Simulation summary

When gaseous SbF2Cl (name: chlorodifluoroantimony) is calculated with ωB97M-V//ωB97X-D3(BJ), the Sb 5p share of the extra electron's orbital in the relaxed anion is 81 %, the F 2p share of the extra electron's orbital in the relaxed anion is 10 %, the Cl 3p share of the extra electron's orbital in the relaxed anion is 7 % and the root-mean-square radius of the extra electron's orbital in the relaxed anion is 1.8 Å.
We ran ωB97M-V//ωB97X-D3(BJ) on gaseous SbH2I (name: dihydridoiodoantimony) and found that its Sb 5p share of the extra electron's orbital in the relaxed anion is 66 %, its I 5p share of the extra electron's orbital in the relaxed anion is 30 % and its root-mean-square radius of the extra electron's orbital in the relaxed anion is 2.5 Å.
We ran ωB97M-V//ωB97X-D3(BJ) on gaseous SbH2(tBu) (name: (tert-butyl)dihydridoantimony) (remark: the ion is at best metastable) and found that its Sb 5p share of the extra electron's orbital in the relaxed anion is 47 %, its H 1s share of the extra electron's orbital in the relaxed anion is 20 %, its C 2p share of the extra electron's orbital in the relaxed anion is 17 %, its C 2s share of the extra electron's orbital in the relaxed anion is 4 %, its share of the extra electron's orbital in the relaxed anion that lies outside the free atoms' occupied shells is 8 % and its root-mean-square radius of the extra electron's orbital in the relaxed anion is 2.4 Å.
We ran ωB97M-V//ωB97X-D3(BJ) on gaseous Sb(vinyl)2 (name: divinylantimony) and found that its Sb 5p share of the extra electron's orbital in the relaxed anion is 79 %, its C 2p share of the extra electron's orbital in the relaxed anion is 20 % and its root-mean-square radius of the extra electron's orbital in the relaxed anion is 2.2 Å.
When gaseous Sb(OEt) (name: ethoxoantimony) is calculated with ωB97M-V//ωB97X-D3(BJ), the Sb 5p share of the extra electron's orbital in the relaxed anion is 95 % and the root-mean-square radius of the extra electron's orbital in the relaxed anion is 2.0 Å.
When gaseous Sb(CF3)3 (name: tris(trifluoromethyl)antimony) is calculated with ωB97M-V//ωB97X-D3(BJ), the Sb 5p share of the extra electron's orbital in the relaxed anion is 59 %, the C 2s share of the extra electron's orbital in the relaxed anion is 12 %, the C 2p share of the extra electron's orbital in the relaxed anion is 12 %, the F 2p share of the extra electron's orbital in the relaxed anion is 8 %, the share of the extra electron's orbital in the relaxed anion that lies outside the free atoms' occupied shells is 6 % and the root-mean-square radius of the extra electron's orbital in the relaxed anion is 1.9 Å.
When gaseous SbH2(NEtMe) (name: (ethylmethylamido)dihydridoantimony) is calculated with ωB97M-V//ωB97X-D3(BJ) (remark: the ion is at best metastable), the Sb 5p share of the extra electron's orbital in the relaxed anion is 59 %, the N 2p share of the extra electron's orbital in the relaxed anion is 19 %, the H 1s share of the extra electron's orbital in the relaxed anion is 12 %, the share of the extra electron's orbital in the relaxed anion that lies outside the free atoms' occupied shells is 5 % and the root-mean-square radius of the extra electron's orbital in the relaxed anion is 2.2 Å.
When gaseous SbI (name: antimony monoiodide) is calculated with ωB97M-V//ωB97X-D3(BJ), the Sb 5p share of the extra electron's orbital in the relaxed anion is 93 %, the I 5p share of the extra electron's orbital in the relaxed anion is 6 % and the root-mean-square radius of the extra electron's orbital in the relaxed anion is 2.0 Å.
When gaseous SbHF (name: fluorohydridoantimony) is calculated with ωB97M-V//ωB97X-D3(BJ), the Sb 5p share of the extra electron's orbital in the relaxed anion is 94 %, the F 2p share of the extra electron's orbital in the relaxed anion is 4 % and the root-mean-square radius of the extra electron's orbital in the relaxed anion is 1.9 Å.
When gaseous Sb(NH2)2 (name: diamidoantimony) is calculated with ωB97M-V//ωB97X-D3(BJ), the Sb 5p share of the extra electron's orbital in the relaxed anion is 97 % and the root-mean-square radius of the extra electron's orbital in the relaxed anion is 1.9 Å.
We ran ωB97M-V//ωB97X-D3(BJ) on gaseous SbHCl2 (name: dichlorohydridoantimony) and found that its Sb 5p share of the extra electron's orbital in the relaxed anion is 82 %, its Cl 3p share of the extra electron's orbital in the relaxed anion is 16 % and its root-mean-square radius of the extra electron's orbital in the relaxed anion is 1.9 Å.
We ran ωB97M-V//ωB97X-D3(BJ) on gaseous SbI3 (name: antimony triiodide) and found that its Sb 5p share of the extra electron's orbital in the relaxed anion is 68 %, its I 5p share of the extra electron's orbital in the relaxed anion is 30 % and its root-mean-square radius of the extra electron's orbital in the relaxed anion is 2.3 Å.
When gaseous Sb(NMe2)2 (name: bis(dimethylamido)antimony) is calculated with ωB97M-V//ωB97X-D3(BJ), the Sb 5p share of the extra electron's orbital in the relaxed anion is 96 % and the root-mean-square radius of the extra electron's orbital in the relaxed anion is 2.0 Å.
We ran ωB97M-V//ωB97X-D3(BJ) on gaseous Sb(OH) (name: hydroxoantimony) and found that its Sb 5p share of the extra electron's orbital in the relaxed anion is 96 % and its root-mean-square radius of the extra electron's orbital in the relaxed anion is 2.0 Å.